Calculated properties

B1 P1 in P6$_{3}$/mmc, no. 194 by GGA-PBE (remark: doubtful: it includes the strain energy of another functional's geometry) → relative energy vs. the sphalerite-type polymorph 1231 meV/atom
wurtzite ZnSe in P6$_{3}$mc, no. 186 by GGA-PBEsol → relative energy vs. the sphalerite-type polymorph 4.08 meV/atom
S1 Zn1 in P6$_{3}$/mmc, no. 194 by PET-OMAD-S (machine-learned potential) → relative energy vs. the sphalerite-type polymorph 293.5 meV/atom
wurtzite InSb in P6$_{3}$mc, no. 186, starting prototype: wurtzite by DFT-LDA (remark: doubtful: it includes the strain energy of another functional's geometry) → relative energy vs. the sphalerite-type polymorph 13.60 meV/atom
rocksalt BN by revPBE+D3(BJ) → relative energy vs. the sphalerite-type polymorph 1737 meV/atom